r²SCAN predicts that a Ga atom (bonded to 4 O; to 5 O without the defect; 3.93 Å from the defect) at an O vacancy holding one H (charge -1; as H on metal; the missing O was bonded to 2 In, 1 Ga and 1 Zn; nearest metals In at 1.7 Å, Zn at 2.2 Å, Ga at 2.3 Å, In at 3.1 Å and Ga at 3.4 Å) in a-InGaZnO (In:Ga:Zn = 2:3:1) (remark: such values missed their lab check; a learned potential made the glass; it may ionize in a larger cell; metals trap two of the electrons, and in HSE06 such forms are almost never as stable as charge +1; the sign means little, as η is near 1) has a nuclear quadrupole coupling constant C_Q of ⁷¹Ga of 11.6 MHz and an asymmetry parameter of the nuclear quadrupole interaction of 0.92.
PBE0-D3(BJ)//ωB97X-D3(BJ) predicts that the pre-reactive complex of the abstraction Nb(CH3)3Cl2 + CH3 → Nb(CH2)(CH3)2Cl2 + CH4 in the gas phase (doublet state) (remark: not checked against measurements) has a H_rel (298 K, separated reactants as zero) of -3.7 kJ mol⁻¹.
HSE06 predicts that a Br-for-O substitution (BrO) in α-BeO (Δμ_i = 0 for all elements, relative to the elemental phases) (remark: not checked against measurements) has an E_form (E_F at midgap) of 8.52 eV, an energetically most favorable charge state, Fermi level halfway between VBM and CBM of 1 e, a formation energy at the VBM for charge state +1 of 3.74 eV and a formation energy at the VBM for charge state -1 of 20.23 eV.
r²SCAN with semicore states predicts that an O atom (bonded to 4 In at 2.15 to 2.22 Å) in non-crystalline In-Ga oxide of metal composition In:Ga = 3:1 (sample 5, generated by quenching, no defect introduced) (remark: such values missed their lab check; a learned potential made the glass) has a ¹⁷O quadrupole coupling C_Q (eQV_zz/h) of -1.83 MHz.
r²SCAN gives an O interstitial paired with an Al-for-Y substitution (O_i–Al_Y) in cubic Y2O3 [Ia-3, no. 206] (+2 charge state, on the yttrium site with 6 oxygen neighbors between 2.25 and 2.33 Å) (remark: such values missed their lab check) an O 1s E_B(defective) − E_B(pristine) in the initial-state picture for an atom 4.3 Å from the defect centre of 0.44 eV.
LDA gives HfSSe on HfSe2 with the Se plane at the interface (Se-Hf-S upward), midway between AbC AbC and AbC BcA stacking (stacking listed bottom to top, anions in uppercase, layers strained to a common in-plane lattice constant) (remark: not checked against measurements; rough, as the gap is nearly or fully closed) an energy difference ΔE from the AbC AbC configuration of 39.14 meV per unit cell, a van der Waals gap (distance between facing atomic planes) of 3.063 Å and an electrostatic potential jump from the vacuum below to the vacuum above of 62.0 mV.
rev-vdW-DF2 predicts that Ir(C2H4)2Cp adsorbed on Ir(211) precovered with 1.6 (Cp) per nm² (1.82 nm² of surface per periodic cell) has a shortest adsorbate-surface Ir-Ir bond length of 2.62 Å, a shortest C-Ir distance (adsorbate C, surface Ir) of 2.13 Å, a longest intra-adsorbate Ir-C bond length of 2.17 Å and a length of the longest C-C bond within the adsorbed species of 1.52 Å.
r²SCAN gives interfacial Co in the Mo(110)/N-TiN(111) coincidence interface (N-terminated TiN) (interfacial solute density of one atom per 0.98 nm², 14:13 surface cells in coincidence at 0.8°, TiN side strained by 0.2% and -2.7%) (remark: this method missed its lab check; an idealized interface, with no sites tried inside the TiN; the fracture surfaces are metastable) an effect of solute on work of separation, per solute atom, Rice-Wang (positive = cohesion-enhancing, negative = embrittling), TiN-side fracture surface carrying the solute of -1.20 eV and a change in Griffith work of interfacial separation due to the solute, per unit area, solute on the TiN free surface after cleavage of -0.20 J m-2.
DD-RSH-CAM predicts that an As-for-W substitution (AsW) in WO3 [P2_1/c, no. 14] (remark: this method missed its lab check on levels) has a ZPL energy for electron capture by the 0 charge state of 1.94 eV, a relaxation energy for electron capture in charge state 0 of 1.88 eV, a mean energy of the phonons coupled to electron capture by a center of charge 0 of 58 meV, a lower limit of the Huang-Rhys parameter for electron capture at q = 0 of 32.4 and a classical barrier for nonradiative electron capture in the 0 charge state of 0.00 eV.
HSE06-D3(BJ)//r²SCAN+rVV10 predicts that the reaction O-SiHCl2* + N2O → O-SiCl2(OH)* + N2 (oxidant's insertion; following O-H* + SiHCl3 → O-SiHCl2* + HCl; the grafted Si is bonded to one O of the surface) on α-cristobalite SiO2(101) with 4.9 single silanols per nm² (1.63 nm² cell) (remark: not checked against measurements) has a reactant adsorption energy (negative if bound) of -0.27 eV, a reaction energy after byproduct desorption, relative to the separated reactants of -3.92 eV, an E(separated products) − E(separated reactants) at the best site found of -4.28 eV, a net energy change for adsorption plus surface reaction, starting from separated reactants and excluding product desorption of -4.05 eV and a desorption energy E_des of the gaseous product of 0.13 eV.
PBEsol on rescaled r²SCAN geometries predicts that C migration by the interstitial mechanism in TiSi2 [Cmcm] (remark: not checked against measurements) has a migration barrier for 3D diffusion without ZPE correction of 1.89 eV and an energy barrier to diffusion in 3D with zero-point vibrational energy from r2SCAN of 1.84 eV.
HSE06 ΔSCF on r²SCAN+rVV10 geometries predicts that an F atom (bonded to H, and to Hf of the surface; donating an H bond to O) of intact adsorbed HF on (001)-oriented monoclinic HfO2 after surface hydroxylation (7.6 × 10¹⁴ OH/cm² in bridging sites) (surface concentration Γ = 0.95 nm⁻²) (remark: not checked against measurements; at best metastable, as a reacted form is lower) has a F 1s binding energy shift relative to F bonded to H in gas-phase HF of -3.02 eV.